Computed values

rev-vdW-DF2 gives Ge2SnSiO8 (Immm) (remark: doubtful: it includes the strain energy of another functional's geometry) a formation energy referenced to the Cmmm phases of GeSiO4 and GeSnO4 of 37.63 meV atom⁻¹.